Computed values

Q: What does LDA give for Pt8Co2ZnHg [I4/mmm] (remark: doubtful: it includes the strain energy of another functional's geometry)?
A: The heat of formation is -0.09 eV per atom.

Q: What does HSE06 give for In₆Al₂Sb₅As₃ [Cm]?
A: The heat of formation is -0.29 eV per atom.

Task: estimate the PBEsol result for Hf₂NiSn₃ [R3̄m].
Answer: heat of formation -0.15 eV per atom

Task: estimate the MS-B86bl result for SrCaGe₂TeS₃ [Pm].
Answer: heat of formation -0.97 eV per atom

Task: estimate the r2SCAN result for LiTeF6 [Fm-3m].
Answer: heat of formation -2.32 eV per atom

Q: What does r2SCAN give for CaSc₂ZrO₆ [R3̄]?
A: The heat of formation is -3.62 eV per atom.

Task: estimate the PET-OMAD-S (machine-learned potential) result for K₄Pt₂S₂TeSe [Cm].
Answer: heat of formation -0.88 eV per atom

Q: What does r2SCAN give for CsHTe₃ [P2₁]?
A: The heat of formation is -0.40 eV per atom.

Q: What does PBEsol give for CsMgAgO2 [Cmme]?
A: The heat of formation is -1.45 eV per atom.

Task: estimate the r2SCAN result for Li₂InAlSe₃S [P1].
Answer: heat of formation -1.20 eV per atom

Q: What does LDA give for TiV3C2 [P3m1]?
A: The heat of formation is -0.53 eV per atom.

Task: estimate the mBEEF result for Ba₂SrIn [P4/mmm].
Answer: heat of formation -0.29 eV per atom

Task: estimate the HSE06 result for ZrVCr₄ [F4̄3m].
Answer: heat of formation 0.78 eV per atom

Task: estimate the MACE-MPA-0 (machine-learned potential) result for Mg₃PtCu₂ [P4/mmm].
Answer: heat of formation -0.35 eV per atom

Q: What does BEEF-vdW give for CaRh₂GeP [I4mm]?
A: The heat of formation is -0.86 eV per atom.

Q: What does r2SCAN give for Al₅B₂P₂As₅ [R3m]?
A: The heat of formation is -0.33 eV per atom.

Task: estimate the r2SCAN result for Cr₃VCN [Imm2].
Answer: heat of formation -0.18 eV per atom

Q: What does PBEsol give for Hf₂NbN₂ [R3m]?
A: The heat of formation is -1.24 eV per atom.

Task: estimate the SOGGA result for Mg2Zn3S2Se3 [R3m].
Answer: heat of formation -0.87 eV per atom

Task: estimate the PBEsol result for NiGeF6 [R-3].
Answer: heat of formation -2.14 eV per atom

Q: What does r²SCAN+rVV10 give for Ge₂In₂S₅ [P3̄m1]?
A: The heat of formation is -0.54 eV per atom.

Q: What does PET-OMAD-S (machine-learned potential) give for NbRu₂Mo₃ [Amm2]?
A: The heat of formation is 0.03 eV per atom.

Q: What does r²SCAN+D4 give for BiSbSe₃ [Pmn2₁]?
A: The heat of formation is -0.35 eV per atom.

Q: What does TPSS give for YNbS₄ [C2/c] (remark: doubtful: it includes the strain energy of another functional's geometry)?
A: The heat of formation is -1.33 eV per atom.

Task: estimate the LDA result for ScZrP₂ [P4/mmm].
Answer: heat of formation -1.59 eV per atom

Task: estimate the AM05 result for In₅P₂Bi₃ [I4̄m2] (remark: doubtful: it includes the strain energy of another functional's geometry).
Answer: heat of formation 0.01 eV per atom

Task: estimate the PET-OMat-S (machine-learned potential) result for ordered Sn₀.₂Ge₀.₂Si₀.₆ [R3m].
Answer: heat of formation 0.11 eV per atom

Task: estimate the r2SCAN result for Ga₂Al₂Bi₃Sb [C2].
Answer: heat of formation -0.07 eV per atom

Task: estimate the SevenNet-0+D3(BJ) (machine-learned potential) result for BaSe₂O₆ [R3].
Answer: heat of formation -1.15 eV per atom

Q: What does MACE-MPA-0+D3(BJ) (machine-learned potential) give for K₂PtS₂ [Immm]?
A: The heat of formation is -1.04 eV per atom.

Task: estimate the r2SCAN result for Ti₂V₂NiZn [I4̄m2].
Answer: heat of formation -0.08 eV per atom

Q: What does optB86b-vdW give for Rb₃SbF₆ [R3]?
A: The heat of formation is -2.75 eV per atom.